Calculated properties

| Crystal | Space group | Case | Theory | Remark | Result |
|---|---|---|---|---|---|
| In$_{3}$CdBa | I$\bar{4}$m2, #119 | uniaxially strained by +2% along [100] | DFT (LDA) | - | N(E) within ~0.2 eV of E$_{F}$ 0.378 states/eV per atom |
| La$_{2}$O | P4/mmm, #123 | - | TM | - | heat of formation -1.97 eV/atom |
| In$_{4}$AuNiCa$_{2}$ | Amm2, #38 | - | DFT-HSE06 | - | theoretical bandgap 0.00 eV |
| MgHg$_{4}$S$_{5}$ | R3m, #160 | - | TM | doubtful: it includes the strain energy of another functional's geometry | heat of formation -0.38 eV/atom |